Simulation summary

When a C atom (bonded to 3 H and In; one of 2 alike) of intact adsorbed InMe3 on fluorinated monoclinic HfO$_{2}$($\bar{1}$11) surface (18.3 F/nm²) (coverage 0.76 per nm²) is calculated with PBEsol ΔSCF on r2SCAN+rVV10 geometries (remark: its lab check passed, but had no case like this; the surface is metastable, as it has a lower form; partly dissociated, with a bond stretched by over 18%; at best metastable, as a reacted form is lower; a bond of the surface opens), the core-level C 1s binding energy (from the vacuum level of the adsorbate-free surface, calibrated to one measured line) is 290.53 eV.
We ran HSE06 ΔSCF on r2SCAN+rVV10 geometries on a C atom (in a molecule with no bond to the surface; bonded to H and 2 N; C-N 1.32 to 1.34 Å) of intact adsorbed 1,2,4-triazole on α-cristobalite SiO2(101) with 2.4 OSiMe3 and 2.4 OH per nm² (coverage 0.61 per nm²) (remark: its lab check passed, but had no case like this; one of several forms of this termination) and found that its core-level C 1s binding energy (from the vacuum level of the adsorbate-free surface, calibrated to one measured line) is 291.81 eV.